[r2SCAN] MgPt5Ag2 (space group P2/m), (001) surface, slab: large: adsorption energy of H2O by r2SCAN = -0.30 eV, adsorption energy of NH3 by r2SCAN = -0.83 eV, adsorption energy of H2O less that of NH3 by r2SCAN = 0.53 eV
[r2SCAN] YPaO4 (space group R-3m), (10-14) surface: adsorption energy of H2O by r2SCAN = -0.78 eV
[r2SCAN] Ir3Si (space group I4/mcm), (101) surface, slab: large: adsorption energy of H2O by r2SCAN = -0.68 eV, adsorption energy of NH3 by r2SCAN = -1.37 eV, adsorption energy of H2O less that of NH3 by r2SCAN = 0.69 eV
[r2SCAN] Al8NbMo3N16H8 (space group P63/mmc), (0001) surface: adsorption energy of H2O by r2SCAN = -0.15 eV
[r2SCAN] NiPt(0 0 1) surface (space group #10), slab: large: adsorption energy of H2O by r2SCAN = -0.72 eV, adsorption energy of NH3 by r2SCAN = -1.11 eV, adsorption energy of H2O less that of NH3 by r2SCAN = 0.39 eV
[r2SCAN] Ni2Ir3Zn3 (space group P4/mmm), (104) surface, slab: large: adsorption energy of H2O by r2SCAN = -0.54 eV, adsorption energy of H2O less that of NH3 by r2SCAN = 0.59 eV
[r2SCAN] Ni₈Pt₈B(0 0 1) surface (space group #38): adsorption energy of H2O by r2SCAN = -0.55 eV
[r2SCAN] Ni₂Ir(0 3 1) surface (space group #71), slab: large: adsorption energy of H2O by r2SCAN = -0.53 eV, adsorption energy of NH3 by r2SCAN = -0.95 eV, adsorption energy of H2O less that of NH3 by r2SCAN = 0.42 eV